Computed values

HSE06 run on hexagonal lanthanum(III) oxide, hafnium–hafnium defect pair (Hf_La–Hf_La), charge -1, spin 1/2, about C1 symmetry, nucleus: La with 7 O at 2.31 to 2.79 Å, 3.84 Å from the atom with the most spin (remark: this charge is never the stable one; the cell is far too small for this state; the isotropic part lacks core polarization) finished: smallest-magnitude principal value of the ¹³⁹La hyperfine tensor = 19.8 MHz, intermediate-magnitude principal value of the ¹³⁹La hyperfine tensor = 20.7 MHz, largest-magnitude principal value of the ¹³⁹La hyperfine tensor = 21.3 MHz